titanium molybdenum chromium nitride (TiMo4Cr3N8) in P3m1 by MACE-MPA-0 (machine-learned potential) => average volume per atom 9.4 Å³ per atom
ordered AlP0.5As0.5 in R3m by PBE+D3(BJ) => average volume per atom 21.5 Å³ per atom